| Crystal | Symmetry | Functional | Result |
|---|---|---|---|
| TiPdAg | #107 | r²SCAN | resistivity–mean free path product along the worst axis 17.9 ×10⁻¹⁶ Ω m² |
| Sc4PdZnGa2 | #166 | r²SCAN | E_f -0.7 eV atom⁻¹ |
| LaRh2Al9 | #141 | r²SCAN | average Bader volume of La 22.7 Å³; average Bader volume of Rh 32.4 Å³; average Bader volume of Al 12.6 Å³ |
| Pt3CuZn6 | #11 | r²SCAN | average Bader charge of Pt -0.86 e; average Bader charge of Cu -0.03 e; average Bader charge of Zn 0.44 e |
| MgCu4Bi | #216 | r²SCAN | copper 3d occupation number per atom 9.8; centre of gravity of the occupied Cu 3d states with respect to the Fermi energy -3.12 eV; bismuth 6s occupation number per atom 1.9; centre of gravity of the occupied Bi 6s states with respect to the Fermi energy -11.27 eV; bismuth 6p occupation number per atom 4.0; centre of gravity of the occupied Bi 6p states with respect to the Fermi energy -4.06 eV |
| La2VN2 | #12 | r²SCAN | average Bader charge of La 1.35 e; average Bader charge of V 0.76 e; average Bader charge of N -1.73 e |
| In2S3 | C2/m | r²SCAN | m_e* (20° from [001]) 0.12 mₑ; effective electron mass at 20° to the a* axis 0.15 mₑ; electron m* (∥ b) 0.16 mₑ |
| La2MnVS6 | P21/c | r²SCAN | d ln μ/d ln V of the magnetic moment μ 0.31; bulk modulus 78.0 GPa |
| KLiPa2S5 | #140 | r²SCAN | valence band edge splitting ΔE_v between spin channels 1.60 eV; E_CBM(opposite spin) − E_CBM 0.03 eV |
| ordered SnSe1.5S0.5 | #6 | HSE06 | calculated smallest valence-to-conduction band separation at the same k-point 1.50 eV; calculated band gap with SOC 1.33 eV; calculated minimum direct band gap with spin-orbit coupling 1.47 eV |
| RbSrPu2I8 | #10 | r2SCAN+U | transport spin polarization 100 % |
| SrAl2O(BO3)2 | #155 | r²SCAN | energy separation ΔE to the next valence band 0.00 eV |
| CeMgGa | #189 | r²SCAN | average Bader charge of Ce 1.22 e; average Bader charge of Mg 1.29 e; average Bader charge of Ga -2.51 e |
| Y2CoPd | #123 | r²SCAN | resistivity–mean free path product along the worst axis 16.3 ×10⁻¹⁶ Ω m²; transport spin polarization 43 % |
| Ag2SnTe3 | #36 | r2SCAN+rVV10 | E_f -0.1 eV atom⁻¹ |
| CaNi2SiP | I4mm | r²SCAN | plasma frequency 4.43 eV; Fermi-surface rms average of v_F 4.30 ×10⁵ m/s; figure of merit ρ_0λ 11.8 ×10⁻¹⁶ Ω m²; minimum plasma energy ħω_p 4.18 eV; Drude plasma energy (maximum over directions) 4.87 eV; ρλ product along the best axis 10.4 ×10⁻¹⁶ Ω m² |